{"formula": "reaction Ru(C6H6)(chd)* → Ru(cyclo[CH2CHCHCHCHCH])(C6H6)* + H* on Ru(0001) precovered with 5.0 O per nm²", "case": "1.59 nm² cell, chd: 1,3-cyclohexadiene", "xc": "harmonic transition-state theory on r2SCAN+rVV10//rev-vdW-DF2", "remark": "the same calculation in rev-vdW-DF2 missed its lab check on clean surfaces' barriers; may be too fast, as any rise to the separated fragments isn't counted", "log10 of the forward rate constant in s⁻¹ (200 °C)": -1.3, "log10 of the forward rate constant in s⁻¹ (300 °C)": 1.1, "log10 of the forward rate constant in s⁻¹ (400 °C)": 2.8}